Task: estimate the r²SCAN result for In2Al3As5 (Imm2).
Answer: CBM effective mass 0.10 m₀

Task: estimate the vdW-DF-cx result for LaGa2Cu3O6 (C2/m, No. 12).
Answer: CBM effective mass 0.51 m₀

Task: estimate the GGA-PBEsol result for KAgNaIrH6 (F-43m).
Answer: CBM effective mass 0.51 m₀

Q: What does r²SCAN give for Sr2LaRuO6 (R-3, No. 148) (remark: not the ground state)?
A: The CBM effective mass is 0.89 m₀.

Task: estimate the AM05 result for Sr4SbBiO (I4mm).
Answer: CBM effective mass 0.20 m₀

Q: What does HSE give for Ga4Al3NP6 (R3m, No. 160)?
A: The CBM effective mass is 0.26 m₀.

Q: What does r²SCAN give for ordered In0.6Al0.4P (I-4m2, No. 119)?
A: The CBM effective mass is 0.22 m₀.

Q: What does r²SCAN give for CaZnHf2O6 (Imm2, No. 44)?
A: The CBM effective mass is 0.47 m₀.